Simulation summary

| crystal | symmetry | case | functional | remark | result |
|---|---|---|---|---|---|
| bare Ru(0001) | - | surface Ru atom (bonded to 9 Ru, and to O and Ru of the adsorbate; 0.1 Å above the adsorbate-free surface's top heavy atom; one of 2 alike) beside reacted RuO4 (split into O2Ru (on Ru) and 2 × O (on Ru)), coverage 0.99 per nm² | r2SCAN on r2SCAN+rVV10 geometries | other products may be lower | atoms-in-molecules (AIM) charge on Ru in the ground state 0.18 e; Bader charge on Ru in the core-hole state, including the charge of the hole -0.13 e |
| diamond cubic silicon | Fd3̄m, #227 | substitutional manganese atom (Mn(Si)), S = 1 center with charge +1, pseudo-Td symmetry | PBEsol on HSE06 geometries | may be spin-contaminated | total spin population on the Mn atoms 3.23 electrons; total spin population on the Si atoms -1.23 electrons |
| gaseous GeCl2(OH2) | - | name: aquadichlorogermanium | PBE0-D3(BJ)//ωB97X-D3(BJ) | not checked against measurements | ionisation energy (vertical) 9.77 eV; ionization energy (adiabatic) 9.02 eV; electron affinity (adiabatic, anion in loosely held pieces) 1.39 eV; anion vertical detachment energy (anion consists of loosely bound fragments) 2.10 eV |
| amorphous In-Ga-Zn-O (In:Ga:Zn = 3:1:2) | - | Ga atom (bonded to 4 O; 2.33 Å from the defect) at interstitial H (charge -1; as a hydroxyl; nearest metals Ga at 2.3 Å, In at 2.7 Å, In at 2.7 Å, Zn at 3.1 Å and In at 3.2 Å) | HSE06 on r2SCAN geometries | such values missed their lab check; a learned potential made the glass; metals trap two of the electrons, and in HSE06 such forms are almost never as stable as charge +1; includes a lasting rearrangement of the glass | NQCC C_Q for Ga-71 17.1 MHz |
| amorphous InGaZnO4 of low density (5.24 g/cm³) | - | O atom (bonded to 1 In, 1 Ga and 1 Zn at 1.80 to 2.05 Å), defect-free, quenched sample 4 | HSE06 on r2SCAN geometries | such values missed their lab check; a learned potential made the glass | NQCC C_Q for ¹⁷O -5.60 MHz |
| Ti-substituted Pca2₁ ZrO₂, 6.25% of cation sites | - | (001) layer strained biaxially by +3%, random alloy modelled by a single Zr₃₀Ti₂O₆₄ SQS, no domain walls, long axis as 1 and polarization direction as 3, fluorite taken as the nonpolar reference | r2SCAN+rVV10 | not checked against measurements | stiffness tensor element c11 141 GPa; stiffness tensor element c22 328 GPa; stiffness tensor element c33 328 GPa; stiffness tensor element c23 104 GPa; stiffness tensor element c13 42 GPa; stiffness tensor element c12 22 GPa |
| tetragonal (P42/nmc) HfO2 with Gd on 12.5% of the cation sites and compensating vacancies on 3.12% of the O sites | - | clamped to the polar phase's (111) plane at +2% biaxial strain, in its own lowest orientation, one quasi-random Hf28Gd4O62 cell | PBEsol | not checked against measurements; the tetragonal cell is distorted, and is tetragonal only on average | shortest axis of the pseudocubic unit cell 5.153 Å; intermediate pseudo-cubic cell parameter 5.156 Å; largest pseudocubic lattice parameter 5.161 Å |
| reaction CHBrI(g) + e⁻ → CBrI(g) + H⁻(g) | - | - | CCSD(T)//ωB97X-D3(BJ) | not checked against measurements | thermodynamic threshold (T = 0 K) 3.02 eV |
| an isolated pair of neutral Kr and La atoms | - | lowest electronic state found, head-on collision, by centre-of-mass energy | scalar-relativistic PBE0 | not checked against measurements | distance of closest approach at 1000 eV 0.695 Å; distance of closest approach at 3000 eV 0.4905 Å |
| Rh adatom on porous free-standing graphene lacking one six-atom ring, the 6 dangling-bond edge atoms each capped by one F | - | - | HSE06+rVV10 on r2SCAN+rVV10 geometries | the same calculation in r2SCAN+rVV10 missed its lab check | penetration transition-state energy vs. free atom 0.21 eV; saddle-point energy for permeation through the sheet, relative to an adatom on the pristine sheet 1.48 eV |
| CH₃N/Mo(110) | - | - | rev-vdW-DF2 | - | nearest surface Mo distance from adsorbate N 2.08 Å; carbon–hydrogen bond length in the adsorbate 1.10 Å; carbon–nitrogen bond length in the adsorbate 1.47 Å |
| OH-terminated amorphous Al₂O₃ (7.2 OH nm⁻²) | - | reaction iPrOH → OiPr* + H* (by O-H scission; iPrOH = isopropanol), 1.11 nm² supercell | rev-vdW-DF2//r2SCAN+rVV10 | not checked against measurements; one patch of a glass that a learned potential made; the product is barely a minimum; the slab has a lower form | reaction energy to the adsorbed products, relative to the separated reactants -0.56 eV |